Crystal, Space group, Case, Theory, Remark, Result
RuFeCTe, Pmn21, -, PBE, not the ground state, density of electronic states g(E) within roughly 0.2 eV on either side of the Fermi level 0.907 states/eV per atom; degree of spin polarisation around EF -37.78 %; highest spin moment of any atom 1.407 μB
HfSe2, P63/mmc, -, LDA+SOC, doubtful, density of electronic states g(E) within roughly 0.2 eV on either side of the Fermi level 0.203 states/eV per atom
cubic Ni1 Si2, Fm-3m, -, r2SCAN, -, density of electronic states g(E) within roughly 0.2 eV on either side of the Fermi level 0.272 states/eV per atom; Fermi-surface average of vF 6.753 10⁵ m/s; modulus of rigidity (Hill average) 58.95 GPa; Young's modulus (Voigt–Reuss–Hill average) 157.8 GPa; elastic constant C11 205.4 GPa; elastic constant C12 141.1 GPa
Ta, Im-3m, at 4 GPa, PBE, -, density of electronic states g(E) within roughly 0.2 eV on either side of the Fermi level 1.303 states/eV per atom; Fermi-surface average of vF 6.099 10⁵ m/s
cubic Co2 Ta1, Fd-3m, -, PBEsol, -, density of electronic states g(E) within roughly 0.2 eV on either side of the Fermi level 1.407 states/eV per atom; degree of spin polarisation around EF -16.84 %; highest spin moment of any atom 0.292 μB
orthorhombic Al2 Ge2 La1 Rb1, Pmm2, keeping the CsLaAl2Ge2 lattice, PBEsol, -, density of electronic states g(E) within roughly 0.2 eV on either side of the Fermi level 0.489 states/eV per atom
orthorhombic Hf1 N4 Ti2 Zr1, Pmmm, +2.4% (100) biaxial strain, revPBE, -, density of electronic states g(E) within roughly 0.2 eV on either side of the Fermi level 0.424 states/eV per atom
tetragonal Al5 Cu1 Mo1 Ta1, P4/mmm, "(001) in-plane biaxial strain of -3%, no out-of-plane cell relaxation", r2SCAN, -, density of electronic states g(E) within roughly 0.2 eV on either side of the Fermi level 0.306 states/eV per atom; elastic strain energy 35.79 meV per atom; average in-plane stress (tensile positive) -13.68 GPa